formula	case	functional	remark	result
F/W(110) with 14.2 F per nm² added to the bare surface	one impact of a neutral 25 eV Ar atom, incident along the normal, on a line that passes 1.68 Å from F 1.6 Å above the top and 1.37 Å from F 1.3 Å above the top, slab at 0 K, at the moment of the greatest force on the projectile	r2SCAN molecular dynamics	one trajectory, not a mean	force experienced by the projectile 17.4 eV/Å; distance between the projectile and the nearest W atom 1.99 angstrom; depth of the projectile relative to the highest host atom (positive below, negative above) -0.95 angstrom; kinetic energy of the projectile 0.97 eV
antiferrodistortive STO	Al atom occupying a Ti lattice site (Al_{Ti}), μ_tot(q = +1) = 2 μB, μ_tot(q = 0) = 1 μB	DFT-HSE06	one charge is never the lowest (negative U); depends on the cell's size; may include a distortion of the host itself; from an extrapolated curve; such values missed their lab check	Franck–Condon shift dFC in charge state +1, from the geometry of charge state 0 1.04 eV; Huang–Rhys factor in charge state +1, starting from the geometry of charge state 0 30
sapphire (aluminum oxide)	Ir atom occupying an Al lattice site (Ir_{Al}), charge -3, spin 1/2, about C1 symmetry, nucleus: Al with 3 O at 1.79 to 1.81 Å, 2.34 Å from the atom with the most spin	r2SCAN on HSE06 geometries	this charge is never the stable one; the isotropic part lacks core polarization	isotropic ²⁷Al HFCC -12.9 MHz; ²⁷Al dipolar hyperfine coupling b (A∥ = a_iso + 2b) 0.50 MHz
amorphous Ga-Zn oxide (Ga:Zn = 1:5)	O atom (bonded to 1 Ga and 2 Zn; 1.67 Å from the defect) at interstitial H (charge +1; as a hydroxyl; nearest metals Zn at 2.5 Å, Ga at 2.5 Å, Zn at 2.5 Å, Zn at 2.6 Å and Zn at 2.7 Å)	DFT-r2SCAN	such values missed their lab check; a learned potential made the glass	¹⁷O quadrupole coupling C_Q (eQV_zz/h) 4.37 MHz; asymmetry parameter η of the electric field gradient tensor 0.78
clean silver (111) surface	ordered monolayer of the alcohol C12H26O (R-OH → RO* + ½ H2, R = dodecyl), coverage 4.63 molecules nm⁻², 1 per surface cell	r2SCAN+rVV10 on rev-vdW-DF2 geometries	not checked against measurements	energy of reaction per attached molecule starting from the unfunctionalised substrate and the gas (negative if downhill) -0.89 eV; work function of the surface without the monolayer 4.53 eV
gas-phase dissociation TiCl3(hfac) → TiCl2(hfac) + Cl	hfac: hexafluoroacetylacetonato	B2GP-PLYP-D3(BJ)//ωB97X-D3(BJ)	not checked against measurements	bond dissociation energy at 0 K 3.27 eV
O-modified Ir(111) (0.25 ML O in fcc threefold hollows, 2×2) with 15.7 F per nm² adsorbed	reaction HF(g) → F(surface) + 1/2 H2(g), in-plane supercell area: 1.02 nm2	RPBE//r2SCAN+rVV10	r2SCAN+rVV10 missed its lab check; a rebuilt layer, which a real surface needn't reach	cumulative average reaction energy up to this coverage, starting from zero 0.95 eV
hydroxylated monoclinic HfO2(-111) surface (2.3 terminal OH/nm², 2.3 bridging OH/nm²)	surface O atom (bonded to H and Hf, and to Si of the adsorbate; donating an H bond to F; 0.2 Å above the adsorbate-free surface's top heavy atom) beside reacted SiMe3F (split into C3H9Si (on O) and F (on Hf)), areal coverage of 0.76 per square nanometer	PBEsol ΔSCF on r2SCAN+rVV10 geometries	its lab check passed, but had no case like this; other products may be lower	O 1s binding energy (referenced to the vacuum level of the adsorbate-free surface, calibrated to one measured line) 537.64 eV; ΔBE(O 1s) vs. the substrate peak 2.30 eV